DFT results

amorphous oxide with a metal composition of In:Ga:Zn = 10:1:1, O atom (bonded to 2 In and 1 Ga; 2.77 Å from the defect) at an O vacancy holding one H (charge +1; as H on metal; the missing O was bonded to 3 In; nearest metals In at 1.8 Å, In at 2.2 Å, In at 2.3 Å, In at 3.2 Å and In at 3.6 Å); HSE06 on r2SCAN geometries (remark: such values missed their lab check; a learned potential made the glass); quadrupole coupling C_Q of ¹⁷O: 5.91 MHz